Dy3TmS6 (space group #148) was studied in r²SCAN+rVV10, where its electron DOS effective mass equals 4.6 m_0, its effective density of states in the conduction band at 300 K equals 2.5e+20 cm^-3, its energy difference between the first and second conduction bands equals 0.00 eV, its m_h* equals 1.2 m_0, its density-of-states mass m_d* for holes equals 1.9 m_0 and its effective density of states in the valence band at 300 K equals 6.4e+19 cm^-3.